Crystal  Space group  Method  Result
RhNi2S4  Imma  HSE06  largest absolute integrated magnetization in any Ni atomic sphere 1.27 μB; largest absolute integrated magnetization in any S atomic sphere 0.12 μB; largest absolute integrated magnetization in any Rh atomic sphere 0.11 μB
MgSr2Ba  P4mm  r²SCAN  magnitude of e²qQ/h at the Mg site 0.982 MHz; highest-frequency Mg NQR line 0.295 MHz
Ca3NS  C2/c  r²SCAN  electron population outside the atomic regions per formula unit 0.30
C14H13NO4  Pc  r2SCAN+rVV10 shifted to the HSE06 gap  n_∞ 1.77; high-frequency dielectric constant ε_∞ 3.14; 589 nm refractive index 1.83; zero-frequency electronic birefringence Δn(0) 0.353; birefringence at 589 nm 0.414; Abbe value 18
Li2CrF6  P21/c  r2SCAN+U shifted to the HSE06 gap  n_∞ 1.60; high-frequency dielectric constant ε_∞ 2.57; 589 nm refractive index 1.63; zero-frequency electronic birefringence Δn(0) 0.062; birefringence at 589 nm 0.073; Abbe value 23
Zn5CuLa6  Immm  r²SCAN  magnetization M 0.00 μB/atom
HfH2Se  R3m  r²SCAN  elastic constant C11 244 GPa; elastic constant C12 70.3 GPa; elastic constant C13 39.1 GPa; elastic constant C33 240 GPa; elastic constant C44 58.1 GPa; elastic constant C14 11.6 GPa
Na2NpF8  I4/mmm  r²SCAN  effective density of states in the valence band at 300 K 1.3e+21 cm^-3; ΔE to next VB (same spin) 1.18 eV; energy spacing ΔE between the α- and β-spin valence-band tops 1.27 eV
RuMg2B6  Pbam  r²SCAN  interband contribution to ε_2 at 3 eV 11; interband contribution to ε_2 at 5 eV 8.9
Pt2IrMo  Pmm2  r²SCAN  reflectivity for light of wavelength 450 nm 70 %; reflectivity for light of wavelength 550 nm 68 %; reflectivity for light of wavelength 633 nm 67 %; reflectivity for light of wavelength 650 nm 67 %
Sn2PdBaSi  I4mm  r²SCAN  C_abs/V of a small sphere in water (400–700 nm) 13 μm²/μm³; C_abs/V of a small sphere in water (700–1350 nm) 6.6 μm²/μm³
AlNiAtO6  P4_2nm  r2SCAN+U  Weiss constant θ -49 K
CaNaK2I5  Cmc2_1  r2SCAN+rVV10  avg. Bader vol. (K) 23.3 Å^3; avg. Bader vol. (Na) 10.6 Å^3; avg. Bader vol. (Ca) 14.8 Å^3; avg. Bader vol. (I) 56.8 Å^3
Sc2CuNaCl8  P-1  r2SCAN+rVV10  energy above the convex hull 53 meV/atom; cohesion energy 4.10 eV atom⁻¹; crystal density 2.65 g/cc
NpTlNaBr6  P-31c  r2SCAN+rVV10  average volume per atom 35.6 A^3/atom
Ni2Se3  P-31c  r²SCAN  heat of formation -0.32 eV atom⁻¹